Simulation summary

When SrCoRuO6 [P312] is calculated with r²SCAN+U, the calculated band gap is 0.40 eV.
When Pt8As [I4/mmm] is calculated with r2SCAN meta-GGA, the mean interband ε″ (800–2500 nm) is 70.